DFT results

HSE06 run on alpha-quartz O₂Si [P3₂21, No. 154], Sn(Si)–Sn(Si) center, charge -1, spin 1/2, about C1 symmetry, nucleus: O with 1 Si at 1.59 Å and 1 Sn at 1.95 Å, 3.35 Å from the atom with the most spin (remark: a lower, rearranged state exists) finished: net p spin on the atom (in its PAW sphere) = 0.019 electrons